Relaxed structures from a DFT study of Ni on Si's site at the 90° Shockley partial in Si (Fd-3m)

They can include metastable forms and reference structures, such as a clean host or a free molecule. Learned potentials proposed many of the starting structures, and made any amorphous part.

The defect in the dipole's cell (NiSi575, charge +2), relaxed in r2SCAN:
576
Lattice="18.8433 -18.9121 -0.0004 21.0148 18.9121 -0.0003 0 0 15.3992" pbc="T T T"
Si 16.45 -12.988 0.045
Si 23.08 -12.991 0.046
Si 18.667 -12.202 0.039
Si 25.255 -12.153 0.039
Si 11.933 -9.841 0.029
Si 18.636 -9.839 -0.002
Si 9.705 -5.791 0.046
Si 30.731 5.817 0.035
Si 32.957 6.677 0.043
Si 26.263 9.039 0.002
Si 28.497 9.852 0.031
Si 15.158 12.179 0.033
Si 21.755 12.207 0.038
Si 17.337 13.002 0.038
Si 23.972 12.99 0.048
Si 21.003 -16.154 0.101
Si 16.55 -15.351 0.085
Si 7.476 -6.66 0.051
Si 9.695 -3.375 0.068
Si 31.768 -2.854 0.073
Si 5.067 -2.753 0.108
Si 35.349 2.759 0.095
Si 8.646 2.895 0.13
Si 30.758 3.415 0.051
Si 4.341 3.566 0.102
Si 17.229 15.357 0.09
Si 23.868 15.353 0.091
Si 19.411 16.16 0.098
Si 37.919 -0.395 0.188
Si 2.475 0.399 0.19
Si 35.65 0.399 0.244
Si 31.224 -0.579 0.291
Si 4.733 -0.397 0.259
Si 9.088 0.617 0.532
Si 11.359 0.627 1.422
Ni 29.315 -0.435 1.59
Si 15.748 -0.395 1.688
Si 22.446 -0.39 1.748
Si 24.726 0.375 1.689
Si 13.148 -3.474 1.823
Si 19.903 -3.539 1.827
Si 26.493 -3.518 1.842
Si 15.448 -2.741 1.818
Si 22.139 -2.738 1.82
Si 18.013 0.393 1.75
Si 18.292 2.744 1.813
Si 24.997 2.724 1.819
Si 11.776 2.91 1.781
Si 27.304 3.436 1.826
Si 20.529 3.544 1.824
Si 13.989 3.6 1.798
Si 14.051 5.941 1.841
Si 15.288 -9.839 1.927
Si 21.952 -9.833 1.92
Si 28.515 -9.791 1.867
Si 17.52 -9.056 1.917
Si 24.151 -9.018 1.911
Si 30.716 -6.76 1.858
Si 17.556 -6.69 1.875
Si 24.182 -6.664 1.876
Si 13.083 -5.855 1.878
Si 19.789 -5.901 1.868
Si 26.394 -5.877 1.86
Si 28.653 -2.607 1.863
Si 27.355 5.83 1.883
Si 20.638 5.906 1.866
Si 16.258 6.705 1.862
Si 22.871 6.691 1.875
Si 9.683 6.804 1.86
Si 16.279 9.052 1.903
Si 22.904 9.057 1.917
Si 11.894 9.83 1.863
Si 25.136 9.835 1.928
Si 18.477 9.853 1.914
Si 17.687 -16.142 2.018
Si 19.891 -15.351 2.016
Si 13.081 -13.019 1.975
Si 19.783 -12.99 1.97
Si 15.31 -12.213 1.963
Si 21.985 -12.193 1.964
Si 10.813 -9.027 1.956
Si 10.826 -6.622 1.959
Si 32.896 -5.953 1.952
Si 6.32 -5.892 1.981
Si 32.82 -3.616 2.013
Si 6.244 -3.519 2.02
Si 34.963 -2.756 2.017
Si 8.465 -2.652 2.029
Si 31.939 2.667 2.009
Si 5.437 2.765 2.038
Si 34.171 3.518 2.007
Si 7.568 3.66 2.041
Si 7.505 5.992 1.97
Si 29.601 6.625 1.954
Si 29.611 9.029 1.956
Si 18.437 12.211 1.957
Si 25.11 12.209 1.966
Si 20.639 12.998 1.967
Si 20.527 15.357 2.013
Si 22.729 16.146 2.022
Si 1.399 -0.404 2.107
Si 34.494 -0.428 2.146
Si 39.003 0.407 2.1
Si 5.803 0.417 2.207
Si 32.13 0.302 2.287
Si 8.084 -0.315 2.392
Si 12.375 -0.306 3.416
Si 27.995 0.119 3.389
Si 25.703 -0.423 3.64
Si 14.67 0.407 3.589
Si 29.62 -3.688 3.735
Si 16.551 -3.537 3.749
Si 18.813 -2.752 3.748
Si 25.391 -2.757 3.744
Si 12.024 -2.648 3.739
Si 19.095 -0.4 3.68
Si 21.356 0.402 3.679
Si 28.405 2.54 3.718
Si 14.999 2.752 3.716
Si 21.621 2.755 3.746
Si 17.222 3.537 3.739
Si 23.886 3.533 3.745
Si 10.773 3.759 3.731
Si 18.631 -9.844 3.847
Si 25.224 -9.819 3.84
Si 14.163 -9.052 3.847
Si 20.846 -9.054 3.838
Si 27.422 -9.041 3.794
Si 14.194 -6.669 3.807
Si 20.875 -6.695 3.799
Si 27.423 -6.718 3.783
Si 29.63 -6.009 3.765
Si 16.448 -5.903 3.795
Si 23.087 -5.896 3.793
Si 23.181 -3.544 3.757
Si 17.326 5.896 3.782
Si 23.98 5.898 3.794
Si 10.777 6.065 3.773
Si 12.995 6.749 3.768
Si 19.542 6.695 3.793
Si 26.236 6.657 3.804
Si 26.262 9.043 3.848
Si 12.994 9.073 3.788
Si 19.573 9.057 3.834
Si 15.193 9.846 3.827
Si 21.79 9.844 3.845
Si 21.002 -16.155 3.949
Si 16.545 -15.355 3.933
Si 16.445 -12.992 3.893
Si 23.079 -12.992 3.895
Si 18.663 -12.207 3.888
Si 25.254 -12.156 3.887
Si 11.924 -9.855 3.879
Si 7.476 -6.66 3.9
Si 9.705 -5.791 3.896
Si 9.695 -3.375 3.917
Si 35.342 2.757 3.942
Si 30.71 3.361 3.903
Si 30.708 5.783 3.891
Si 32.94 6.656 3.895
Si 28.496 9.853 3.88
Si 15.154 12.185 3.869
Si 21.755 12.207 3.886
Si 17.334 13.006 3.884
Si 23.972 12.99 3.895
Si 17.223 15.362 3.936
Si 23.868 15.352 3.939
Si 19.408 16.161 3.939
Si 31.76 -2.863 3.97
Si 5.067 -2.754 3.957
Si 37.892 -0.397 4.006
Si 2.475 0.398 4.036
Si 35.608 0.392 4.049
Si 8.648 2.895 3.979
Si 4.34 3.565 3.951
Si 4.733 -0.398 4.107
Si 31.249 -0.598 4.353
Si 9.09 0.616 4.382
Si 29.006 -0.626 5.318
Si 11.362 0.627 5.273
Si 15.748 -0.394 5.539
Si 22.401 -0.388 5.619
Si 18.013 0.393 5.6
Si 24.652 0.4 5.574
Si 11.777 2.91 5.631
Si 13.991 3.6 5.648
Si 28.518 -9.793 5.716
Si 30.728 -6.761 5.703
Si 17.554 -6.691 5.726
Si 24.157 -6.697 5.723
Si 13.082 -5.856 5.727
Si 19.786 -5.902 5.719
Si 26.361 -5.926 5.704
Si 26.421 -3.591 5.67
Si 13.148 -3.474 5.673
Si 19.894 -3.541 5.682
Si 28.636 -2.909 5.673
Si 15.448 -2.741 5.668
Si 22.126 -2.739 5.677
Si 18.292 2.744 5.663
Si 24.975 2.74 5.675
Si 27.285 3.434 5.655
Si 20.529 3.544 5.673
Si 27.347 5.829 5.717
Si 14.052 5.941 5.69
Si 20.637 5.906 5.715
Si 16.26 6.705 5.71
Si 22.871 6.691 5.722
Si 9.685 6.802 5.709
Si 16.279 9.053 5.748
Si 11.898 9.829 5.707
Si 13.086 -13.016 5.825
Si 19.777 -12.997 5.819
Si 15.312 -12.21 5.813
Si 21.978 -12.204 5.813
Si 15.289 -9.838 5.777
Si 21.94 -9.847 5.769
Si 17.52 -9.056 5.766
Si 10.811 -9.029 5.805
Si 24.137 -9.041 5.761
Si 10.825 -6.624 5.808
Si 32.913 -5.97 5.805
Si 6.32 -5.892 5.83
Si 7.505 5.992 5.819
Si 29.594 6.621 5.803
Si 29.608 9.028 5.805
Si 22.903 9.057 5.765
Si 25.135 9.836 5.776
Si 18.478 9.852 5.762
Si 18.437 12.211 5.803
Si 25.109 12.21 5.815
Si 20.639 12.999 5.814
Si 17.683 -16.145 5.864
Si 19.887 -15.356 5.864
Si 32.849 -3.638 5.873
Si 6.244 -3.519 5.869
Si 34.981 -2.753 5.875
Si 8.466 -2.652 5.878
Si 1.388 -0.406 5.944
Si 38.984 0.402 5.93
Si 31.95 2.663 5.862
Si 5.437 2.765 5.886
Si 34.173 3.525 5.857
Si 7.568 3.659 5.89
Si 20.525 15.359 5.858
Si 22.729 16.145 5.869
Si 34.594 -0.408 6.029
Si 5.803 0.417 6.055
Si 8.084 -0.315 6.241
Si 32.314 0.326 6.191
Si 12.378 -0.305 7.268
Si 28.023 0.313 7.298
Si 14.675 0.408 7.443
Si 19.08 -0.398 7.54
Si 25.739 -0.401 7.466
Si 21.332 0.407 7.547
Si 27.419 -9.051 7.644
Si 20.879 -6.69 7.649
Si 27.42 -6.732 7.629
Si 29.641 -6.057 7.631
Si 16.447 -5.902 7.646
Si 23.093 -5.889 7.642
Si 29.649 -3.757 7.608
Si 16.549 -3.537 7.602
Si 23.197 -3.531 7.605
Si 18.808 -2.751 7.603
Si 25.417 -2.744 7.586
Si 12.025 -2.647 7.59
Si 28.396 2.65 7.594
Si 15 2.755 7.569
Si 21.613 2.759 7.6
Si 17.225 3.537 7.591
Si 23.874 3.544 7.603
Si 10.772 3.758 7.58
Si 17.327 5.897 7.633
Si 23.976 5.906 7.647
Si 10.777 6.063 7.623
Si 12.995 6.749 7.617
Si 19.544 6.693 7.645
Si 26.232 6.657 7.649
Si 12.996 9.072 7.638
Si 16.45 -12.988 7.743
Si 23.077 -12.996 7.745
Si 18.666 -12.204 7.738
Si 25.253 -12.162 7.737
Si 11.927 -9.849 7.729
Si 18.633 -9.841 7.697
Si 25.221 -9.828 7.69
Si 20.848 -9.051 7.688
Si 14.165 -9.049 7.697
Si 7.475 -6.659 7.749
Si 14.195 -6.667 7.657
Si 9.705 -5.79 7.745
Si 30.716 5.795 7.74
Si 32.946 6.665 7.744
Si 26.26 9.043 7.694
Si 19.573 9.056 7.684
Si 15.198 9.837 7.678
Si 21.79 9.842 7.695
Si 28.495 9.853 7.729
Si 15.166 12.172 7.723
Si 21.754 12.206 7.735
Si 17.342 13.002 7.735
Si 23.972 12.987 7.746
Si 21.001 -16.156 7.797
Si 16.552 -15.35 7.783
Si 9.695 -3.374 7.767
Si 31.774 -2.885 7.812
Si 5.066 -2.754 7.805
Si 35.352 2.761 7.793
Si 8.647 2.894 7.828
Si 30.725 3.381 7.755
Si 4.339 3.562 7.8
Si 17.239 15.357 7.787
Si 23.867 15.351 7.788
Si 19.419 16.16 7.793
Si 37.936 -0.394 7.874
Si 2.468 0.396 7.878
Si 35.68 0.404 7.926
Si 4.729 -0.398 7.952
Si 31.324 -0.606 8.189
Si 9.088 0.616 8.232
Si 29.068 -0.62 9.126
Si 11.36 0.628 9.122
Si 15.752 -0.393 9.396
Si 24.677 0.405 9.414
Si 26.368 -5.925 9.548
Si 26.434 -3.587 9.514
Si 13.149 -3.473 9.524
Si 19.9 -3.539 9.531
Si 28.648 -2.897 9.501
Si 15.449 -2.74 9.521
Si 22.134 -2.736 9.525
Si 22.419 -0.386 9.465
Si 18.019 0.394 9.466
Si 18.293 2.745 9.517
Si 24.979 2.749 9.524
Si 11.775 2.911 9.482
Si 20.531 3.544 9.532
Si 27.276 3.487 9.524
Si 13.988 3.605 9.499
Si 14.048 5.948 9.544
Si 15.291 -9.836 9.626
Si 21.943 -9.844 9.619
Si 28.517 -9.799 9.567
Si 17.522 -9.054 9.617
Si 24.14 -9.039 9.609
Si 30.737 -6.787 9.567
Si 17.556 -6.689 9.576
Si 24.162 -6.694 9.571
Si 13.084 -5.854 9.578
Si 19.788 -5.9 9.569
Si 20.638 5.906 9.569
Si 27.342 5.862 9.578
Si 16.259 6.704 9.561
Si 22.873 6.69 9.58
Si 9.684 6.798 9.56
Si 16.28 9.049 9.602
Si 22.903 9.056 9.619
Si 11.902 9.811 9.567
Si 25.137 9.828 9.63
Si 18.479 9.85 9.613
Si 17.691 -16.142 9.715
Si 19.892 -15.353 9.715
Si 13.089 -13.012 9.673
Si 19.781 -12.994 9.669
Si 15.316 -12.208 9.662
Si 21.981 -12.201 9.663
Si 10.814 -9.024 9.655
Si 10.827 -6.62 9.659
Si 32.919 -5.983 9.654
Si 6.318 -5.892 9.68
Si 32.862 -3.653 9.716
Si 6.242 -3.518 9.719
Si 34.99 -2.758 9.721
Si 8.464 -2.652 9.728
Si 31.96 2.662 9.71
Si 5.434 2.763 9.737
Si 34.181 3.528 9.705
Si 7.566 3.657 9.741
Si 7.504 5.988 9.67
Si 29.598 6.632 9.653
Si 29.61 9.034 9.655
Si 18.44 12.208 9.656
Si 25.11 12.205 9.666
Si 20.642 12.997 9.666
Si 20.532 15.356 9.711
Si 22.733 16.145 9.721
Si 1.408 -0.405 9.802
Si 39.017 0.408 9.791
Si 34.623 -0.409 9.875
Si 5.796 0.415 9.905
Si 32.347 0.324 10.037
Si 8.08 -0.315 10.09
Si 12.373 -0.305 11.117
Si 28.062 0.325 11.106
Si 25.776 -0.396 11.304
Si 14.667 0.409 11.291
Si 29.656 -3.739 11.448
Si 25.43 -2.737 11.429
Si 12.023 -2.647 11.439
Si 19.11 -0.399 11.399
Si 21.379 0.401 11.414
Si 28.408 2.658 11.435
Si 14.998 2.754 11.417
Si 17.222 3.539 11.442
Si 10.771 3.76 11.432
Si 18.636 -9.838 11.547
Si 25.223 -9.825 11.54
Si 14.168 -9.045 11.547
Si 20.851 -9.048 11.538
Si 27.421 -9.047 11.493
Si 14.198 -6.664 11.508
Si 20.884 -6.686 11.498
Si 27.424 -6.728 11.477
Si 29.642 -6.042 11.478
Si 16.452 -5.9 11.496
Si 23.099 -5.884 11.489
Si 16.556 -3.535 11.453
Si 23.208 -3.526 11.452
Si 18.82 -2.75 11.455
Si 21.626 2.755 11.456
Si 23.889 3.533 11.465
Si 17.326 5.898 11.485
Si 23.982 5.898 11.504
Si 10.775 6.065 11.476
Si 19.542 6.695 11.496
Si 26.238 6.653 11.521
Si 12.992 6.755 11.477
Si 12.991 9.08 11.506
Si 19.573 9.057 11.536
Si 15.197 9.835 11.532
Si 21.79 9.844 11.547
Si 21.002 -16.155 11.65
Si 16.558 -15.346 11.633
Si 16.454 -12.985 11.593
Si 23.078 -12.994 11.596
Si 18.67 -12.201 11.588
Si 25.253 -12.16 11.588
Si 11.93 -9.845 11.578
Si 7.475 -6.658 11.599
Si 9.704 -5.789 11.595
Si 9.694 -3.374 11.617
Si 31.791 -2.891 11.648
Si 35.36 2.764 11.64
Si 30.734 3.391 11.599
Si 30.721 5.803 11.587
Si 32.951 6.67 11.593
Si 26.263 9.04 11.556
Si 28.496 9.855 11.58
Si 15.165 12.168 11.577
Si 21.755 12.207 11.588
Si 17.342 12.999 11.587
Si 23.973 12.987 11.597
Si 17.24 15.354 11.638
Si 23.868 15.351 11.641
Si 19.421 16.158 11.643
Si 5.066 -2.754 11.658
Si 37.951 -0.394 11.722
Si 2.472 0.397 11.74
Si 8.646 2.895 11.679
Si 4.339 3.563 11.652
Si 4.731 -0.398 11.809
Si 35.702 0.409 11.77
Si 31.356 -0.611 12.014
Si 9.085 0.616 12.082
Si 29.11 -0.597 12.937
Si 11.357 0.627 12.972
Si 15.747 -0.393 13.239
Si 28.654 -2.87 13.341
Si 22.487 -0.39 13.336
Si 18.012 0.394 13.304
Si 24.788 0.38 13.306
Si 11.774 2.91 13.331
Si 13.988 3.6 13.349
Si 28.515 -9.788 13.421
Si 17.562 -6.685 13.426
Si 24.166 -6.689 13.419
Si 30.714 -6.737 13.439
Si 13.083 -5.854 13.427
Si 19.796 -5.897 13.42
Si 26.372 -5.916 13.394
Si 26.443 -3.578 13.361
Si 13.148 -3.473 13.372
Si 19.914 -3.535 13.383
Si 15.448 -2.74 13.368
Si 22.155 -2.734 13.379
Si 18.292 2.745 13.365
Si 25.004 2.731 13.386
Si 27.308 3.43 13.399
Si 20.53 3.545 13.379
Si 27.359 5.828 13.445
Si 14.051 5.94 13.394
Si 20.637 5.906 13.418
Si 16.258 6.706 13.413
Si 22.872 6.691 13.429
Si 9.684 6.806 13.412
Si 11.89 9.848 13.43
Si 13.095 -13.005 13.522
Si 19.781 -12.993 13.52
Si 15.321 -12.203 13.512
Si 21.981 -12.2 13.514
Si 15.295 -9.831 13.476
Si 21.945 -9.842 13.469
Si 17.526 -9.051 13.467
Si 10.814 -9.024 13.505
Si 24.142 -9.035 13.458
Si 10.826 -6.621 13.508
Si 32.914 -5.98 13.506
Si 6.32 -5.892 13.531
Si 7.505 5.994 13.521
Si 29.603 6.632 13.503
Si 29.611 9.034 13.504
Si 16.279 9.052 13.456
Si 22.904 9.056 13.468
Si 25.136 9.834 13.482
Si 18.478 9.852 13.465
Si 18.439 12.209 13.509
Si 25.11 12.209 13.518
Si 20.64 12.999 13.518
Si 17.688 -16.143 13.568
Si 19.89 -15.353 13.567
Si 32.855 -3.655 13.565
Si 6.243 -3.519 13.57
Si 34.985 -2.759 13.568
Si 8.465 -2.652 13.578
Si 31.971 2.68 13.551
Si 5.436 2.766 13.588
Si 34.19 3.537 13.552
Si 7.567 3.661 13.591
Si 20.528 15.358 13.565
Si 22.73 16.146 13.574
Si 1.399 -0.405 13.66
Si 34.645 -0.409 13.709
Si 39.001 0.406 13.655
Si 32.387 0.348 13.848
Si 5.801 0.418 13.757
Si 8.082 -0.315 13.942
Si 12.374 -0.306 14.966
Si 28.374 0.196 15.081
Si 14.669 0.407 15.139
Si 19.096 -0.399 15.232
Si 25.941 -0.433 15.203
Si 21.357 0.402 15.236
Si 27.42 -9.031 15.346
Si 27.419 -6.706 15.333
Si 16.451 -5.899 15.344
Si 23.106 -5.882 15.342
Si 16.553 -3.535 15.299
Si 23.224 -3.527 15.307
Si 18.815 -2.75 15.298
Si 25.454 -2.744 15.293
Si 12.024 -2.648 15.289
Si 28.48 2.609 15.326
Si 14.999 2.752 15.266
Si 21.623 2.754 15.299
Si 17.222 3.538 15.29
Si 23.888 3.533 15.306
Si 10.771 3.759 15.281
Si 17.326 5.897 15.334
Si 23.982 5.898 15.348
Si 10.776 6.065 15.324
Si 12.994 6.75 15.32
Si 19.542 6.695 15.344
Si 12.993 9.073 15.344
Si 25.225 -9.816 15.391
Si 14.169 -9.043 15.397
Si 20.853 -9.047 15.389
Si 14.198 -6.663 15.357
Si 20.889 -6.685 15.35
Si 29.612 -5.959 15.354
Si 29.601 -3.621 15.355
Si 26.239 6.652 15.364
Si 19.573 9.057 15.386
Si 15.194 9.842 15.384
Si 21.79 9.844 15.396
